Calculated properties

Crystal	Space group	System	Theory	Remark	Result
homogeneous gas-phase protolytic reaction between Ti(NH₂)₃Cl and NH₃ producing Ti(NH₂)₄ and HCl	-	-	ωB97X-D3(BJ)	-	reaction entropy at 298 K and 1 bar 3.7 J/(mol K); zero-point contribution to the reaction enthalpy -12.9 kJ/mol
gas-phase reaction MoCl4(NCMe)2 + H2 → MoHCl3(NCMe)2 + HCl	-	NCMe: acetonitrile	ωB97M-V//PBE0-D3(BJ)	not checked against measurements	Gibbs energy of reaction at 700 K and 1 bar 65 kJ/mol
low-cristobalite SiO₂(101) carrying 4.9 single (Q³) SiOH groups per 100 Å²	-	reaction O-W(NtBu)2(NMe2)* + NH3 → O-W(NtBu)2(NH2)* + HNMe2 (co-reactant's ligand exchange; following O-H* + W(NtBu)2(NMe2)2 → O-W(NtBu)2(NMe2)* + HNMe2; the grafted W is bonded to one O of the surface), periodic cell with a 1.63 nm² cross section	HSE06-D3(BJ)//r2SCAN+rVV10	-	computed gap of the thin slab with its surface states (before the step) 5.08 eV; highest occupied level of the slab (before the step, relative to vacuum) -6.15 eV; lowest unoccupied level of the slab (before the step, relative to vacuum) -1.07 eV; computed gap of the thin slab with its surface states (after the step, with any gaseous product gone) 5.17 eV; highest occupied level of the slab (after the step, with any gaseous product gone, relative to vacuum) -6.54 eV; lowest unoccupied level of the slab (after the step, with any gaseous product gone, relative to vacuum) -1.37 eV
In1 P1	-	Tc_In, lowest formation energy configuration for each q	HSE06	-	transition level above valence band (+1/0) 0.39 eV; pressure coefficient of the transition level's height above the valence band (+1/0) -19 meV/GPa; pressure coefficient of the transition level's depth below the conduction band (+1/0) 108 meV/GPa
gas-phase dissociation Ru(acac)2(cod)⁺ → Ru(acac)2⁺ + cod	-	acac: acetylacetonato, cod: 1,5-cyclooctadiene	ωB97M-V//ωB97X-D3(BJ)	not checked against measurements	dissociation energy at 0 K 2.38 eV
amorphous oxide of In and Zn in the atomic ratio 2:1	-	O atom (bonded to 3 In; 1.61 Å from the defect) at interstitial H (charge +1; as a hydroxyl; nearest metals In at 2.6 Å, In at 2.7 Å, In at 2.8 Å, In at 2.9 Å and In at 3.0 Å)	r2SCAN	not checked against measurements; a learned potential made the glass; without the cell's charged background, about 0.2 eV higher per unit of positive charge; with the core hole its sign may differ	initial-state O 1s binding-energy shift (relative to its element's mean in the defect-free film) -0.06 eV; initial-state O 1s binding-energy shift (relative to the same atom without the defect) 0.17 eV
Ge(100)-(2×1), with one H on each dimer atom	-	etch step (*Ge)2(*GeH)GeF + F(g) → (*Ge)2GeF2 + *GeH• (F• breaking the Ge-Ge dimer bond), 1.28 nm² cell	HSE06-D3(BJ)//r2SCAN+rVV10	this method missed its lab check on barriers; a barrierless path may exist; its electronic state is in doubt; semilocal DFT tends to lower or remove radicals' barriers	activation barrier (from the start of the path) 0.23 eV; transition-state energy (relative to the separated reactants) -2.54 eV; reverse barrier 0.64 eV
Al1 Ni1	Pm3̄m, cubic	tin atoms randomly occupying aluminum lattice sites, concentration 50% on the aluminum sublattice, 25.0 per 100 sites overall	PBEsol	the lattice partly rebuilt itself on relaxing; a cell changed shape, which a film might not allow	shortest distance from Al to the nearest Al 2.66 Å; shortest distance from Al to the nearest Sn 2.67 Å; shortest distance from Al to the nearest Ni 2.33 Å; shortest distance from Sn to the nearest Sn 2.86 Å; shortest distance from Sn to the nearest Ni 2.44 Å; shortest distance from Ni to the nearest Ni 2.46 Å
B-doped rutile TiO₂ (3 B on Ti sites and 1 on interstitial sites per 16 f.u.)	-	most stable configuration found, fully relaxed cell, P1 symmetry, parent rutile axes a ≤ b, monodomain response at 0 K and fixed strain	r2SCAN+rVV10 with PBEsol's Born charges and ε∞	this method missed its lab check; the rutile cell can't hold a distortion that may lower it; the cell is polar, so this may be a frozen ferroelectric's response; undoped rutile TiO2 comes out much too soft	mean static permittivity 63.7; static permittivity along a 66.8; static permittivity along b 69.5; static permittivity along c 54.9
thermal ALD of Cu on Cu(111) using Cu(acac)2 and O₂	-	doses: 10 Pa for 2 s then 100 Pa for 10 s, with 5 s purges, acac: acetylacetonate	a mean-field microkinetic model on r2SCAN+rVV10//rev-vdW-DF2 (worse than guessing on published processes)	this model missed its lab check; the growth of metal is probably false, as such processes give oxides; the precursor already loosens a ligand as it lands; the model has no sink for the precursor's carbon, so any that stays limits growth; saturation is unsure, as dense layers rebuild the surface; self-limited growth	net Cu growth per cycle (200 °C) 2.5 atoms/nm²; net Cu growth per cycle (300 °C) 4.0 atoms/nm²
SiF₂CH₃* dissociation to CH₃* and SiF₂* on the mixed Ni/Si termination of NiSi(010) (b < a < c setting)	-	-	rev-vdW-DF2	not checked against measurements	reaction energy (each species adsorbed separately) -0.37 eV
reaction [Sr(SO₄)(H₂O)₇](aq) ⇌ [Sr(SO₄)(OH)(H₂O)₅]⁻(aq) + H₂O + H⁺(aq)	-	ligand, in any protonation state: sulfate	LC-ωPBE-D3(BJ)/SMD//B3LYP-D4 with no outer waters and a literature proton hydration energy	the same calculation in ωB97M-V/SMD missed its lab check; the method's mean absolute error on like measurements is 4.1 log units	pKa at 25 °C 19.2
Si2 Ti1	Fddd, orthorhombic	silver atoms randomly occupying titanium lattice sites, concentration 36% on the titanium sublattice, 11.9 per 100 sites overall	LDA on PBEsol geometries	-	density of states at the Fermi level 0.38 states/(eV atom)
Al substituted for Mo at the coincidence heterointerface between (110)-oriented tetragonal MoSi₂ and (110)-oriented bcc Ta	-	substitutional solute on the most compressed Mo site, one solute atom per 1.06 nm² of interface, 3:7 surface-cell coincidence, in-plane rotation of 24.7°, in-plane strains of 1.4% and -3.1% in Ta	r2SCAN	not checked against measurements; an idealized interface, with no sites tried inside the Ta	segregation energy from a substitutional site in bulk MoSi2 (negative if bound) -0.53 eV
isolated Sb adatom on clean β-Si₃N₄(0001)	-	-	r2SCAN+rVV10	the surface is metastable, as it has a lower form	distance to the nearest N atom (at the easiest hop's saddle) 2.09 Å; height above the clean surface's outermost atom (at the easiest hop's saddle) 1.37 Å; Bader charge (at the easiest hop's saddle) 0.49 e; magnitude of its Hirshfeld spin moment (at the easiest hop's saddle) 0.90 μB
Hf at the bcc-Mo Σ17 (530)[001] symmetric tilt grain boundary	-	solute coverage of one atom per 0.87 nm²	RPBE	only its sign in r2SCAN was checked against measurements	Rice-Wang change in the work of separation per solute atom (negative if embrittling) (solute at its most stable site on either fracture surface) -0.29 eV